Computed values

1. amorphous Ga2O3, O atom (neighbours Ga at 1.84 Å (which has 4 O), Ga at 1.90 Å (5 O), Ga at 1.94 Å (3 O); 2.7 Å from the defect) at an O vacancy (charge +1; the missing O was bonded to 3 Ga; nearest metals Ga at 1.9 Å, Ga at 2.2 Å, Ga at 2.6 Å, Ga at 2.7 Å and Ga at 2.9 Å): LAK on r2SCAN geometries (remark: a learned potential made the glass; this form is never the stable one in HSE06) l = 0 component of the spin population in the atom's PAW augmentation sphere 0.013 electrons, p-orbital spin population in the atom's PAW sphere 0.053 electrons
2. a-InGaZnO4 at a low density of 5.24 g/cm³, O atom (neighbours Ga at 1.88 Å (which has 5 O), Zn at 1.88 Å (3 O), In at 2.13 Å (5 O); 2.53 Å from the defect) at an O vacancy holding two H (charge +1; as two H on metals; the missing O was bonded to 2 Ga and 2 Zn; nearest metals Ga at 1.8 Å, Zn at 2.1 Å, Ga at 2.7 Å, Zn at 3.0 Å and Zn at 3.6 Å): LAK on r2SCAN geometries (remark: a learned potential made the glass; the structure isn't a minimum in HSE06; this form is never the stable one in HSE06) l = 0 component of the spin population in the atom's PAW augmentation sphere 0.005 electrons, p-orbital spin population in the atom's PAW sphere 0.162 electrons
3. amorphous Ga-Zn oxide (Ga:Zn = 5:1), Ga atom (neighbours O at 1.79, 1.86 and 1.90 Å; H at 1.59 Å; nearest metal Ga at 3.05 Å; 1.59 Å from the defect) at an O vacancy holding one H (charge 0; as H on metal; the missing O was bonded to 3 Ga; nearest metals Ga at 1.8 Å, Ga at 2.0 Å, Ga at 2.1 Å, Ga at 3.2 Å and Ga at 3.4 Å): HSE06 on r2SCAN geometries (remark: a learned potential made the glass; it may ionize in a larger cell; this form is never the stable one in HSE06) l = 0 component of the spin population in the atom's PAW augmentation sphere 0.006 electrons, p-orbital spin population in the atom's PAW sphere 0.010 electrons, atomic d spin population ρd within the PAW radius 0.006 electrons
4. amorphous 5:1:3 indium-gallium-zinc oxide, In atom (neighbours O at 2.07, 2.09, 2.12, 2.17 and 2.35 Å; nearest metal Zn at 2.95 Å; 4.14 Å from the defect) at an O vacancy (charge +1; the missing O was bonded to 4 In; nearest metals In at 1.9 Å, In at 2.1 Å, In at 2.1 Å, In at 2.5 Å and Zn at 3.2 Å): HSE06 on r2SCAN geometries (remark: a learned potential made the glass; the structure isn't a minimum in HSE06; it may ionize in a larger cell; this form is never the stable one in HSE06) l = 0 component of the spin population in the atom's PAW augmentation sphere 0.003 electrons, p-orbital spin population in the atom's PAW sphere 0.002 electrons, atomic d spin population ρd within the PAW radius 0.001 electrons
5. amorphous 2:1:1 indium-gallium-zinc oxide, In atom (neighbours O at 1.99, 2.06, 2.10 and 2.24 Å; nearest metal Ga at 3.15 Å; 2.25 Å from the defect) at an O vacancy (charge +1; the missing O was bonded to 1 In, 1 Ga and 1 Zn; nearest metals Ga at 1.8 Å, In at 2.3 Å, Zn at 2.6 Å, Ga at 3.4 Å and Zn at 3.5 Å): r2SCAN (remark: a learned potential made the glass; it may ionize in a larger cell; this form is never the stable one in HSE06) l = 0 component of the spin population in the atom's PAW augmentation sphere 0.016 electrons, p-orbital spin population in the atom's PAW sphere 0.014 electrons, atomic d spin population ρd within the PAW radius 0.007 electrons
6. amorphous ternary oxide containing gallium and zinc in a mole ratio of 1 to 1, O atom (neighbours Zn at 1.89 Å (which has 3 O), Ga at 1.92 Å (4 O), Zn at 2.07 Å (4 O); 2.4 Å from the defect) at an O vacancy (charge +1; the missing O was bonded to 1 Ga and 2 Zn; nearest metals Zn at 1.7 Å, Ga at 1.9 Å, Zn at 2.1 Å, Ga at 3.1 Å and Ga at 3.4 Å): HSE06 on r2SCAN geometries (remark: a learned potential made the glass; this form is never the stable one in HSE06) l = 0 component of the spin population in the atom's PAW augmentation sphere 0.005 electrons, p-orbital spin population in the atom's PAW sphere 0.035 electrons
7. amorphous 1:4:1 indium-gallium-zinc oxide, In atom (neighbours O at 2.13, 2.17, 2.20, 2.23, 2.29 and 2.44 Å; nearest metal Ga at 3.29 Å; 5.29 Å from the defect) at an O vacancy (charge +1; the missing O was bonded to 3 Ga; nearest metals Ga at 1.7 Å, Ga at 2.1 Å, Ga at 2.4 Å, Ga at 3.4 Å and In at 3.6 Å): LAK on r2SCAN geometries (remark: a learned potential made the glass; this form is never the stable one in HSE06) l = 0 component of the spin population in the atom's PAW augmentation sphere 0.002 electrons, p-orbital spin population in the atom's PAW sphere 0.002 electrons, atomic d spin population ρd within the PAW radius 0.001 electrons
8. amorphous 1:1:4 indium-gallium-zinc oxide, Zn atom (neighbours O at 1.93, 1.95 and 1.99 Å; nearest metal Zn at 2.89 Å; 1.93 Å from the defect) at an O vacancy (charge +1; the missing O was bonded to 4 Zn; nearest metals Zn at 1.8 Å, Zn at 1.9 Å, Zn at 2.0 Å, Zn at 2.3 Å and Ga at 3.5 Å): r2SCAN (remark: a learned potential made the glass; this form is never the stable one in HSE06) l = 0 component of the spin population in the atom's PAW augmentation sphere 0.020 electrons, p-orbital spin population in the atom's PAW sphere 0.034 electrons, atomic d spin population ρd within the PAW radius 0.010 electrons
9. amorphous ternary oxide containing gallium and zinc in a mole ratio of 2 to 1, O atom (neighbours Ga at 1.77 Å (which has 3 O), Zn at 1.96 Å (5 O), Zn at 1.99 Å (4 O); 2.62 Å from the defect) at an O vacancy holding two H (charge +1; as two H on metals; the missing O was bonded to 2 Ga and 1 Zn; nearest metals Zn at 1.8 Å, Ga at 1.9 Å, Ga at 2.2 Å, Ga at 3.0 Å and Ga at 3.3 Å): r2SCAN (remark: a learned potential made the glass; the structure isn't a minimum in HSE06; this form is never the stable one in HSE06) l = 0 component of the spin population in the atom's PAW augmentation sphere 0.002 electrons, p-orbital spin population in the atom's PAW sphere 0.088 electrons
10. amorphous ternary oxide containing indium and gallium in a mole ratio of 1 to 5, Ga atom (neighbours O at 1.83, 1.86, 2.02 and 2.10 Å; nearest metal Ga at 2.97 Å; 3.67 Å from the defect) at an O vacancy (charge +1; the missing O was bonded to 3 Ga; nearest metals Ga at 1.8 Å, Ga at 1.8 Å, Ga at 2.0 Å, Ga at 3.3 Å and Ga at 3.5 Å): HSE06 on r2SCAN geometries (remark: a learned potential made the glass; this form is never the stable one in HSE06) l = 0 component of the spin population in the atom's PAW augmentation sphere 0.009 electrons, p-orbital spin population in the atom's PAW sphere 0.007 electrons, atomic d spin population ρd within the PAW radius 0.001 electrons
11. amorphous In-Ga-Zn oxide (In:Ga:Zn = 1:3:6), O atom (neighbours Ga at 1.82 Å (which has 4 O), Zn at 2.00 Å (5 O), In at 2.19 Å (5 O); 2.64 Å from the defect) at an O vacancy (charge +1; the missing O was bonded to 1 Ga and 2 Zn; nearest metals Zn at 1.7 Å, Ga at 1.7 Å, Zn at 2.3 Å, Zn at 2.6 Å and Ga at 3.3 Å): r2SCAN (remark: a learned potential made the glass; this form is never the stable one in HSE06) l = 0 component of the spin population in the atom's PAW augmentation sphere 0.004 electrons, p-orbital spin population in the atom's PAW sphere 0.050 electrons
12. amorphous ternary oxide containing gallium and zinc in a mole ratio of 1 to 2, Zn atom (neighbours O at 1.90, 1.97, 2.03 and 2.08 Å; nearest metal Zn at 2.99 Å; 3.94 Å from the defect) at interstitial H (charge 0; as H on metal; nearest metals Zn at 1.7 Å, Zn at 1.8 Å, Zn at 1.9 Å, Zn at 2.8 Å and Zn at 3.5 Å): HSE06 on r2SCAN geometries (remark: a learned potential made the glass; the structure isn't a minimum in HSE06; this form is never the stable one in HSE06) l = 0 component of the spin population in the atom's PAW augmentation sphere -0.002 electrons, p-orbital spin population in the atom's PAW sphere 0.003 electrons, atomic d spin population ρd within the PAW radius 0.006 electrons
13. amorphous In-Ga-Zn oxide (In:Ga:Zn = 2:3:1), H atom (neighbours Ga at 1.54 Å (which has 3 O); nearest O at 2.24 and 2.62 Å) at an O vacancy holding one H (charge 0; as H on metal; the missing O was bonded to 2 Ga and 1 Zn; nearest metals Zn at 2.1 Å, In at 2.1 Å, In at 2.5 Å, Ga at 3.2 Å and Ga at 3.6 Å): r2SCAN (remark: a learned potential made the glass; this form is never the stable one in HSE06) l = 0 component of the spin population in the atom's PAW augmentation sphere 0.002 electrons
14. amorphous 1:2:1 indium-gallium-zinc oxide, O atom (neighbours Zn at 1.91 Å (which has 4 O), Ga at 1.93 Å (4 O), Zn at 2.14 Å (5 O), In at 2.15 Å (6 O); 3.28 Å from the defect) at an O vacancy (charge +1; the missing O was bonded to 1 In, 1 Ga and 1 Zn; nearest metals Ga at 2.0 Å, Zn at 2.0 Å, In at 2.9 Å, Ga at 3.1 Å and Ga at 3.2 Å): r2SCAN (remark: a learned potential made the glass; this form is never the stable one in HSE06) l = 0 component of the spin population in the atom's PAW augmentation sphere 0.003 electrons, p-orbital spin population in the atom's PAW sphere 0.038 electrons
15. amorphous ternary oxide containing gallium and zinc in a mole ratio of 1 to 5, O atom (neighbours Zn at 1.93 Å (which has 3 O), Zn at 1.94 Å (4 O), Zn at 2.04 Å (4 O), Zn at 2.10 Å (4 O); 2.91 Å from the defect) at an O vacancy (charge +1; the missing O was bonded to 4 Zn; nearest metals Zn at 1.5 Å, Zn at 2.0 Å, Zn at 2.0 Å, Zn at 2.9 Å and Zn at 3.5 Å): r2SCAN (remark: a learned potential made the glass; this form is never the stable one in HSE06) l = 0 component of the spin population in the atom's PAW augmentation sphere 0.004 electrons, p-orbital spin population in the atom's PAW sphere 0.052 electrons
16. amorphous 3:1:2 indium-gallium-zinc oxide, O atom (neighbours Zn at 2.02 Å (which has 5 O), Zn at 2.06 Å (5 O), In at 2.11 Å (4 O), In at 2.16 Å (6 O); 2.62 Å from the defect) at interstitial H (charge 0; as H on metal; nearest metals Zn at 1.9 Å, In at 2.0 Å, Ga at 2.6 Å, In at 2.9 Å and Zn at 3.0 Å): r2SCAN (remark: a learned potential made the glass; the structure isn't a minimum in HSE06; this form is never the stable one in HSE06) l = 0 component of the spin population in the atom's PAW augmentation sphere 0.002 electrons, p-orbital spin population in the atom's PAW sphere 0.110 electrons
17. amorphous In-Ga-Zn oxide (In:Ga:Zn = 1:1:2), Zn atom (neighbours O at 1.98, 1.98, 2.00 and 2.27 Å; nearest metal Ga at 2.83 Å; 2.04 Å from the defect) at an O vacancy (charge +1; the missing O was bonded to 1 In and 2 Zn; nearest metals Zn at 2.0 Å, Zn at 2.3 Å, In at 2.3 Å, Ga at 3.3 Å and Ga at 3.5 Å): HSE06 on r2SCAN geometries (remark: a learned potential made the glass; it may ionize in a larger cell; this form is never the stable one in HSE06) l = 0 component of the spin population in the atom's PAW augmentation sphere 0.015 electrons, p-orbital spin population in the atom's PAW sphere 0.005 electrons, atomic d spin population ρd within the PAW radius 0.002 electrons